Simulation summary

Compound	System	Method	Remark	Result
an O vacancy with added 2 H near the interface of orthorhombic Hf0.5Zr0.5O2(100) on amorphous SiO2	1.8 Å into the orthorhombic Hf0.5Zr0.5O2 from interface 1	HISS	one site in one model; the defect moves or rebonds away from this site; the passivant doesn't stay bonded at the defect; not checked against measurements	binding energy (positive if bound) relative to 2 free H atoms (Fermi level at the VBM of orthorhombic Hf0.5Zr0.5O2) 11.50 eV; binding energy (positive if bound) relative to 2 free H atoms (Fermi level at mid-gap of orthorhombic Hf0.5Zr0.5O2) 5.05 eV
V_N + 2H defect close to the interface of Si3N4 on the polar faces of Al0.25Ga0.75N	in Al0.25Ga0.75N, 1.4 Å from the metal-polar Al0.25Ga0.75N(0001)/Si3N4 interface (no. 1)	HISS	one site in one model; the passivant doesn't stay bonded at the defect; its depth differs with its charge; not checked against measurements	binding energy (positive if bound) relative to 2 free H atoms (charge +3 before and after) 7.25 eV; binding energy (positive if bound) relative to 2 free H atoms (charge +2 before and after) 5.56 eV; binding energy (positive if bound) relative to 2 free H atoms (Fermi level at the VBM of Al0.25Ga0.75N) 7.25 eV; binding energy (positive if bound) relative to 2 free H atoms (Fermi level at mid-gap of Al0.25Ga0.75N) 4.82 eV
an O vacancy with added 2 H near the interface of HfO2 on Si(001)	2.7 Å into the amorphous HfO2 from interface 1, the upper (001) face of Si against HfO2	hybrid DFT (HSE06)	one site in one model; not checked against measurements	binding energy (positive if bound) relative to 2 free H atoms (charge +1 before and after) 4.35 eV; binding energy (positive if bound) relative to 2 free H atoms (charge 0 before and after) 5.94 eV